First-principles data

Q: What does B2GP-PLYP-D3(BJ)//ωB97X-D3(BJ) give for the gas-phase dissociative ionization e⁻ + Si(NMe2)2(OiPr) → Si(NMe2)2⁺ + OiPr + 2 e⁻ (remark: not checked against measurements)?
A: The thermodynamic threshold (T = 0 K) is 10.42 eV.

Q: What does r2SCAN-D4//ωB97X-D3(BJ) give for H⁻ formation from gas-phase OH by electron attachment with loss of atomic O (remark: not checked against measurements)?
A: The thermodynamic threshold (T = 0 K) is 3.75 eV.

Q: What does B2GP-PLYP-D3(BJ)//ωB97X-D3(BJ) give for dissociative electron capture by Ge(OH)3 in the gas phase giving Ge(OH)2 + OH⁻ (remark: not checked against measurements)?
A: The thermodynamic threshold (T = 0 K) is 0.33 eV.

Q: What does PBE0-D3(BJ)//ωB97X-D3(BJ) give for the gas-phase dissociative ionization e⁻ + CoCl(OH) → CoCl⁺ + OH + 2 e⁻ (remark: not checked against measurements)?
A: The thermodynamic threshold (T = 0 K) is 12.65 eV.

Task: estimate the ωB97M-V//ωB97X-D3(BJ) result for the gas-phase dissociative ionization e⁻ + ClCN → CCl + N⁺ + 2 e⁻ (parent molecule: cyanogen chloride).
Answer: thermodynamic threshold (T = 0 K) 22.44 eV

Task: estimate the CCSD(T)//ωB97X-D3(BJ) result for the YF⁺ + F + 2e⁻ channel in electron ionization of gaseous YF2 (remark: not checked against measurements).
Answer: thermodynamic threshold (T = 0 K) 12.88 eV

Task: estimate the ωB97M-V//ωB97X-D3(BJ) result for the reaction AlBr3(C2H4)(g) + e⁻ → AlBr3⁻(g) + C2H4(g) (remark: not checked against measurements).
Answer: thermodynamic threshold (T = 0 K) -0.90 eV

Task: estimate the ωB97M-V//ωB97X-D3(BJ) result for the gas-phase dissociative ionization e⁻ + Ti(OMe)4(OH2) → Ti(OMe)3(OH2)⁺ + OCH3 + 2 e⁻ (remark: not checked against measurements).
Answer: thermodynamic threshold (T = 0 K) 9.18 eV

Q: What does PBE0-D3(BJ)//ωB97X-D3(BJ) give for the gas-phase ion-pair formation e⁻ + InCl2(dmae) → InCl2⁻ + dmae⁺ (rearranged) + e⁻ (dmae: 2-dimethylaminoethoxo) (remark: not checked against measurements)?
A: The thermodynamic threshold (T = 0 K) is 5.54 eV.

Q: What does B2GP-PLYP-D3(BJ)//ωB97X-D3(BJ) give for the process TeOF(g) + e⁻ → TeO(g) + F⁺(g) + 2e⁻ (remark: not checked against measurements)?
A: The thermodynamic threshold (T = 0 K) is 20.93 eV.

Q: What does B2GP-PLYP-D3(BJ)//ωB97X-D3(BJ) give for the SiF(NH2)2⁺ + F + 2e⁻ channel in electron ionization of gaseous SiF2(NH2)2 (remark: not checked against measurements)?
A: The thermodynamic threshold (T = 0 K) is 13.31 eV.

Task: estimate the CCSD(T)//ωB97X-D3(BJ) result for the gas-phase dissociative electron attachment e⁻ + benzotriazole → C6H4N3 (SMILES c1ccc2c(c1)[N]N=N2) + H⁻ (remark: not checked against measurements).
Answer: thermodynamic threshold (T = 0 K) 3.70 eV

Q: What does B2GP-PLYP-D3(BJ)//ωB97X-D3(BJ) give for the gas-phase dissociative ionization e⁻ + cod → C8H11 (SMILES [CH]1/C=C\CC/C=C\C1) + H⁺ + 2 e⁻ (parent molecule: 1,5-cyclooctadiene) (remark: this method's mean absolute error is over its lab check's limit)?
A: The thermodynamic threshold (T = 0 K) is 17.15 eV.

Task: estimate the PBE0-D3(BJ)//ωB97X-D3(BJ) result for electron-impact ion-pair formation from gas-phase CuCl(NH3) giving Cu(NH3)⁺ and Cl⁻ (remark: not checked against measurements).
Answer: thermodynamic threshold (T = 0 K) 7.22 eV

Q: What does PBE0-D3(BJ)//ωB97X-D3(BJ) give for the gas-phase dissociative ionization e⁻ + AsH2(NEt2) → AsH(NEt2) + H⁺ + 2 e⁻ (remark: not checked against measurements)?
A: The thermodynamic threshold (T = 0 K) is 16.33 eV.

Q: What does PBE0-D3(BJ)//ωB97X-D3(BJ) give for the formation of the CF2⁺/C2F⁻ ion pair in electron collisions with free C3F3 molecules (parent molecule: trifluoropropargyl radical) (remark: not checked against measurements)?
A: The thermodynamic threshold (T = 0 K) is 12.53 eV.

Task: estimate the r2SCAN-D4//ωB97X-D3(BJ) result for electron-impact ion-pair formation from gas-phase CrO2Br2 giving CrOBr2⁺ and O⁻ (remark: not checked against measurements; the double hybrid and the other functionals disagree).
Answer: thermodynamic threshold (T = 0 K) 12.87 eV

Q: What does ωB97M-V//ωB97X-D3(BJ) give for electron-impact ion-pair formation from gas-phase HfFCl3 giving HfCl3⁺ and F⁻ (remark: not checked against measurements)?
A: The thermodynamic threshold (T = 0 K) is 11.30 eV.

Task: estimate the B2GP-PLYP-D3(BJ)//ωB97X-D3(BJ) result for the ScCl2⁻ + F dissociation channel of electron attachment to an isolated ScFCl2 molecule (remark: not checked against measurements).
Answer: thermodynamic threshold (T = 0 K) 5.25 eV

Task: estimate the r2SCAN-D4//ωB97X-D3(BJ) result for the gas-phase dissociative electron attachment e⁻ + ReOF → ReF⁻ + O (remark: not checked against measurements).
Answer: thermodynamic threshold (T = 0 K) 5.93 eV

Task: estimate the ωB97M-V//ωB97X-D3(BJ) result for the gas-phase dissociative ionization e⁻ + CoCl(CO)2 → Co(CO)2 + Cl⁺ + 2 e⁻ (remark: not checked against measurements; unsure, as CCSD(T) disagrees; the double hybrid and the other functionals disagree).
Answer: thermodynamic threshold (T = 0 K) 16.94 eV

Task: estimate the ωB97M-V//ωB97X-D3(BJ) result for the gas-phase dissociative ionization e⁻ + Rh(OMe) → Rh⁺ + OCH3 + 2 e⁻ (remark: not checked against measurements; an atom's spin-orbit lowering may be too small).
Answer: thermodynamic threshold (T = 0 K) 9.78 eV

Task: estimate the PBE0-D3(BJ)//ωB97X-D3(BJ) result for cleavage of the AlH2–vinyl bond upon electron attachment to the isolated molecule to give the AlH2⁻ anion and C2H3 (remark: not checked against measurements).
Answer: thermodynamic threshold (T = 0 K) 2.72 eV

Q: What does CCSD(T)//ωB97X-D3(BJ) give for electron-impact ion-pair formation from gas-phase WHF giving WF⁺ and H⁻ (remark: not checked against measurements)?
A: The thermodynamic threshold (T = 0 K) is 10.34 eV.

Q: What does B2GP-PLYP-D3(BJ)//ωB97X-D3(BJ) give for the gas-phase dissociative electron attachment e⁻ + Y(OMe)3 → Y(OMe)2⁻ + OCH3 (remark: not checked against measurements)?
A: The thermodynamic threshold (T = 0 K) is 3.96 eV.

Q: What does CCSD(T)//ωB97X-D3(BJ) give for the gas-phase dissociative ionization e⁻ + Pd(allyl)H → PdH + allyl⁺ + 2 e⁻ (remark: not checked against measurements)?
A: The thermodynamic threshold (T = 0 K) is 10.40 eV.

Task: estimate the r2SCAN-D4//ωB97X-D3(BJ) result for the MnO⁺ + F + 2e⁻ channel in electron ionization of gaseous MnOF (remark: not checked against measurements).
Answer: thermodynamic threshold (T = 0 K) 13.59 eV

Q: What does ωB97M-V//ωB97X-D3(BJ) give for the gas-phase dissociative electron attachment e⁻ + TeMeBr → TeMe⁻ + Br (remark: not checked against measurements)?
A: The thermodynamic threshold (T = 0 K) is 0.44 eV.

Q: What does ωB97M-V//ωB97X-D3(BJ) give for the gas-phase dissociative ionization e⁻ + W(CO)3(NH3) → W(CO)2(NH3)⁺ + CO + 2 e⁻ (remark: not checked against measurements; far from the other functionals)?
A: The thermodynamic threshold (T = 0 K) is 8.92 eV.

Task: estimate the ωB97M-V//ωB97X-D3(BJ) result for the gas-phase dissociative electron attachment e⁻ + MoCpMe(CO)3 → MoCp(CO)3 + CH3⁻ (remark: not checked against measurements).
Answer: thermodynamic threshold (T = 0 K) 1.88 eV

Q: What does ωB97M-V//ωB97X-D3(BJ) give for the gas-phase dissociative ionization e⁻ + Ti(NEt2)2 → Ti(NEt2)⁺ (rearranged) + NEt2 + 2 e⁻ (remark: not checked against measurements)?
A: The thermodynamic threshold (T = 0 K) is 8.93 eV.

Q: What does ωB97M-V//ωB97X-D3(BJ) give for the gas-phase dissociative ionization e⁻ + AlMe(hfac) → AlMe + hfac⁺ (rearranged) + 2 e⁻ (hfac: hexafluoroacetylacetonato) (remark: not checked against measurements)?
A: The thermodynamic threshold (T = 0 K) is 15.20 eV.